orthorhombic Mn3 Pd3 Pt2 (Cmmm) / r2SCAN / states at the Fermi level 0.43 per eV per atom